Simulation summary

Q: What does RPBE on r²SCAN geometries give for Mo-site Zn in amorphous Mo2C (mean of the per-site values) (remark: not checked against measurements; a learned potential made the glass; some hops end in hardly any well; only 2 sites gave a value; sites were chosen for an easy hop of the host's atom)?
A: The migration barrier into a neighboring Mo vacancy is 0.30 eV and the vacancy-mechanism activation energy referenced to Mo self-diffusion, ΔEm − Eb with Eb positive for attraction is -1.17 eV.

Q: What does r²SCAN give for Sn on Mo's site in amorphous Mo2C (mean over sites) (remark: not checked against measurements; a learned potential made the glass; only 2 sites gave a value; sites were chosen for an easy hop of the host's atom)?
A: The migration barrier into a neighboring Mo vacancy is 0.60 eV.